Methoxo(methyl)bis(methylcyclopentadienyl)hafnium adsorbed on α-cristobalite SiO2(101) with a surface Si-H density of 4.9 nm⁻² (10 Pa gas pressure, 1.63 nm² cell) was studied in transition-state theory on HSE06-D3(BJ)//r2SCAN+rVV10 (remark: not checked against measurements), where its lg θeq for molecular adsorption at 250 °C, with no reactions considered equals -7.6. Tetrakis(dimethylamido)hafnium adsorbed on a full inhibitor layer of butyltrihydroxysilane (bound by Si(nBu)(OH)3 + OH* → SiC4H11O3* + H2O; 4.2 per nm²), less one molecule per cell, on a-HfO2 slab with 6.7 surface OH per nm² (10 Pa gas pressure, 1.19 nm² cell) was studied in transition-state theory on rev-vdW-DF2//r2SCAN+rVV10 (remark: not checked against measurements; one patch of a glass that a learned potential made; the reference layer relaxed to a lower form; with estimated vibrations), where its lg θeq for molecular adsorption at 250 °C, with no reactions considered equals -7.6. Within transition-state theory on rev-vdW-DF2//r2SCAN+rVV10, bis(tert-butylimido)bis(dimethylamido)molybdenum adsorbed on a full inhibitor layer of aniline (bound by aniline → C6H6N* + ½ H2; 2.7 per nm²), less one molecule per cell, on W(110) (clean surface) (10 Pa gas pressure, 1.48 nm² cell) (remark: not checked against measurements; with estimated vibrations) is found to have a lg θeq for molecular adsorption at 250 °C, with no reactions considered of -6.7. Within transition-state theory on r2SCAN+rVV10, RuO4 adsorbed on a full inhibitor layer of octylphosphonic acid (bound by OctPO3H2 → PC8H18O3* + ½ H2; 5.0 per nm²) on bare TiN(100) (1.78 nm² cell, gas at 10 Pa) (remark: not checked against measurements; its electronic state is in doubt; with estimated vibrations) is found to have a lg θeq for molecular adsorption at 250 °C, with no reactions considered of 0.0.